First-principles data

We ran Boltzmann equation in r2SCAN on trigonal CdSnIrO6 (cadmium tin iridium oxide) (space group No. 149) (temperature: 300) and found that its r2SCAN BTE mode-averaged phonon linewidth normalized by frequency at room temperature is 1.47 % and its Wigner coherence term as a fraction of the total lattice thermal conductivity at room temperature (r2SCAN, Boltzmann transport) is 2.57 %.